Calculations on TcBa3O6 (C2/m, No. 12) with MACE-MPA-0 (machine-learned potential) yield a formation energy of -2.39 eV per atom.